DFT results

We ran PBEsol ΔSCF on r²SCAN+rVV10 geometries on a surface Ru atom (bonded to 9 Ru, and to F of the adsorbate; level with the adsorbate-free surface's top heavy atom) beside reacted SiMe3F (split into C2H6FSi (on Ru) and CH3 (on Ru)) on clean Ru(0001) (θ = 0.99 nm⁻²) (remark: its lab check passed, but had no case like this; other products may be lower) and found that its Ru 3d5/2 core-level binding energy relative to E_F (calibrated against one experimental peak) is 279.82 eV and its binding energy offset of the ruthenium 3d5/2 photoemission peak from the substrate's own peak is -0.18 eV.